Computed values

| Compound | Symmetry | Theory | Energy of formation [eV per atom] |
|---|---|---|---|
| Sb4ScY3 | Cmmm, No. 65 | r²SCAN+rVV10 | -1.32 |
| C3N2V8 | C2/m, No. 12 | r2SCAN meta-GGA | -0.77 |
| BSi3Ti5 | P6_3/mcm, No. 193 | r2SCAN meta-GGA | -0.83 |
| IInLi2O6 | R3, No. 146 | r2SCAN meta-GGA | -1.35 |
| AgBr6SbTl2 | P2_1/c, No. 14 | r²SCAN+rVV10 | -0.75 |
| BaIn5 | P6/mmm | r2SCAN meta-GGA | -0.35 |
| Bi4Te7V | P-3m1, No. 164 | r²SCAN+rVV10 | -0.31 |
| Nb6SbSn | Amm2, No. 38 | r2SCAN meta-GGA | -0.21 |
| Br6Na2Pa | P-31c, No. 163 | r²SCAN+rVV10 | -1.75 |
| CsHgPuS3 | Cmcm, No. 63 | r²SCAN+rVV10 | -1.41 |
| InSc3 | Pmmn, No. 59 | r2SCAN meta-GGA | -0.34 |
| C12H10O2S2 | P2_1/c, No. 14 | r²SCAN+rVV10 | -0.12 |
| BNiO5Rh | P-1, No. 2 | r²SCAN+U | -1.40 |
| BaMgIn | Imm2 | r2SCAN meta-GGA | -0.41 |
| Br4Cl2K2V | C2/m, No. 12 | r²SCAN+U+rVV10 | -1.49 |
| NaS3TlU | P2_1/m, No. 11 | r²SCAN+rVV10 | -1.38 |